Simulation summary

## near-interface V_Si at SiO2/relaxed Si0.75Ge0.25(001), 1.2 Å into the Si0.75Ge0.25 from interface 1, at a site bonded to 1 Ge + 1 O + 2 Si
r²SCAN results
remark: one site in one model; one charge is only metastable; includes a wider rearrangement of the stack; its rebonding leaves an atom further out short of a bond; not converged with the cell's size; the same calculation in HSE06 missed its lab check
transition level above valence band of Si0.75Ge0.25 (-1/-2): 0.76 eV

## V_Si near the interface of Si0.75Ge0.25 grown pseudomorphically on Si(001), 3.4 Å from interface 1 on the Si side
TASK results
remark: one site in one model; one charge is only metastable; the same calculation in HSE06 missed its lab check
transition level above valence band of Si0.75Ge0.25 (+2/+1): -0.32 eV